Calculated properties

HSE06 gives a neutral S vacancy (next to 5 Cd and 1 Zn) in Cd7ZnS8 (Imm2) (32-atom cell, from the pure elements) (remark: doubtful: it includes the strain energy of another functional's geometry) an E_f of 2.10 eV.

OFR2 predicts that Sn substituting for Ir in Cr3Ir (Pm-3n) (1 in 8) has an electronic density of states near the Fermi level (within about 0.4 eV) of 1.280 states/eV per atom.

LDA predicts that a Sn dopant on a Si site (Sn_Si) in B20 nickel monosilicide (1 out of 16) has an electronic density of states near the Fermi level (within about 0.4 eV) of 0.370 states/eV per atom.

r²SCAN+rVV10 predicts that ScIn3GaN5 (No. 160) has a theoretical band gap of 0.76 eV.

r2SCAN predicts that the (10-10) surface of Os2B3 (No. 194) (film thickness 7.6 Å) has an average nearest-neighbour interatomic distance of 2.013 angstrom, a z_max − z_min of the slab's atomic positions of 5.771 angstrom and a shortest interatomic distance d_min of 1.772 angstrom.

HISS gives BaBePH (No. 156) a theoretical band gap of 2.38 eV.

HSE06 predicts that the (110) surface of Mn3Co (Fm-3m) (4.0 Å film) has a net spin moment of 3.81 μB/atom.

EV93 predicts that a Te dopant on an I site (Te_I) (site 1 of 2) in NaTl2BiI6 (No. 146) (1 out of 18) has a M_tot per cell of 1.002 Bohr magnetons and a largest on-site spin moment of 0.344 Bohr magnetons.